DFT results

compound  system  method  remark  enthalpy of sublimation at 298 K [kJ/mol]
sublimation 1/2 Ga2(C7H17N2O)2(Me)4(s) → GaC9H23N2O(g) (C7H17N2O has SMILES CN(C)CC([O-])CN(C)C)  molecular crystal, P-1 symmetry, 1 formula unit per primitive cell, putative structure isotypic with the In analogue, ordered stand-in for a disordered structure  r2SCAN+rVV10//rev-vdW-DF2  the same calculation in rev-vdW-DF2 missed its lab check on differences between like compounds  122.0
sublimation Al2(C8H15N2)2(Et)4(s) → Al2(C8H15N2)2(Et)4(g) (C8H15N2 has SMILES CCC(C)N=C1CCC[N-]1)  molecular solid, P21/c, 2 f.u. per primitive cell  r2SCAN-D4//rev-vdW-DF2  the same calculation in rev-vdW-DF2 missed its lab check on differences between like compounds  139.9
solid C15H30N3S6Sb (SMILES CCN(CC)C(=S)[S][Sb]([S]C(=S)N(CC)CC)[S]C(=S)N(CC)CC)  type: molecular crystal, space group: P21/c, Z (primitive): 4, model: ordered (actual crystal disordered)  rev-vdW-DF2  this method missed its lab check on differences between like compounds; this functional's sublimation energies depend on the pseudopotentials  203.5